DFT (LDA) predicts that P replacing Sn (P_Sn) in cubic SnBaO3 (Pm-3m) (1 out of 8) (remark: doubtful) has a total magnetization of the cell of 0.000 μB and a maximum local spin moment of 0.000 μB.

r2SCAN+D3(BJ)-ATM predicts that Ge substituting for N (5-fold site) in Rb2N3I (P4/mbm) (1 in 12) has a total magnetization of the cell of 1 μB and a maximum local spin moment of 0.140 μB.

r2SCAN+D3(BJ) predicts that a neutral native Cu interstitial (Cu_i) in CuI2O6 (P21/m) (36-atom simulation cell) has a total magnetization of the cell of 3 μB and a maximum local spin moment of 0.571 μB.

rVV10 gives Mo substituting for Sb in tetradymite-type Sb2SeTe2 (R-3m) (1 in 14) a total magnetization of the cell of 2.985 μB and a maximum local spin moment of 2.105 μB.

DFT-PBEsol predicts that Ta replacing Sc (Ta_Sc) in thortveitite (Sc2Si2O7) (1 out of 6) (remark: doubtful: the moment doesn't fit the electron count, so bands are partly filled on this k-mesh) has a total magnetization of the cell of 1.87 μB and a maximum local spin moment of 0.806 μB.

DFT-r2SCAN predicts that Si substituting for N in KNCO (R3m) (1 in 16) has a total magnetization of the cell of 1 μB and a maximum local spin moment of 0.104 μB.

DFT (LDA) gives Rh replacing Ge (Rh_Ge) in GeS2 (I-42d) (1 out of 10) a total magnetization of the cell of 0.999 μB and a maximum local spin moment of 0.384 μB.

DFT-r2SCAN gives As replacing O (As_O) (2-fold site) in beta-MoZnO4 (1 out of 16) a total magnetization of the cell of 1 μB.

PBEsol+SOC gives Hf replacing In (Hf_In) in AlInMgTe4 (I-4) (1 out of 5) a total magnetization of the cell of 0.989 μB, a maximum local spin moment of 0.496 μB and a largest absolute orbital contribution to an atom's magnetic moment of 0.177 μB.

DFT-HSE06 predicts that a neutral Pd-site vacancy (V_Pd) (site 4 of 5) in Pd14CrTe (P4/mmm) (32-atom simulation cell) (remark: doubtful) has a total magnetization of the cell of 3.623 μB.

LDA+U predicts that a neutral Ba-site vacancy (V_Ba) (next to 5 F and 4 O) in CrBa2O3F (P4/nmm) (28-atom simulation cell) has a total magnetization of the cell of 10 μB and a maximum local spin moment of 2.734 μB.

DFT-r2SCAN predicts that Zn substituting for Ga (next to 1 Ga, 1 S and 2 Te) in a sheet of Ga2TeS (1 in 16) has a total magnetization of the cell of 1 μB and a maximum local spin moment of 0.105 μB.

r2SCAN+rVV10 predicts that a neutral Cu interstitial in MnCr2GeS6 (R3) (30-atom cell) has a total magnetization of the cell of 32 μB and a maximum local spin moment of 4.301 μB.

DFT-PBEsol predicts that Bi replacing Si (Bi_Si) (site 3 of 6) in Sn3GeSi6 (Cm) (1 out of 18) (remark: doubtful) has a total magnetization of the cell of 0.227 μB and a maximum local spin moment of 0.023 μB.

DFT-HSE06 predicts that Be substituting for Al (site 2 of 2) in CaAl2O4 (P21/m) (1 in 8) (remark: doubtful) has a total magnetization of the cell of 1 μB.

vdW-DF2 predicts that Cd replacing Hg (Cd_Hg) in HgCuF5 (C2/m) (1 out of 4) has a total magnetization of the cell of 0.019 μB and a maximum local spin moment of 0.833 μB.